First-principles data

[PBEsol on HSE06 geometries] 4H-SiC (P63mc), interstitial N, 4H polytype, charge +2, spin 1/2, about Cs symmetry, nucleus: C with 4 Si at 1.84 to 1.90 Å, 2.73 Å from the atom with the most spin, mean of 2 alike: ¹³C Fermi contact term a = 7.48 MHz, b(¹³C) (where A∥ = a + 2b) = 2.75 MHz, N↑ − N↓ in the atom's Voronoi cell = 0.024 electrons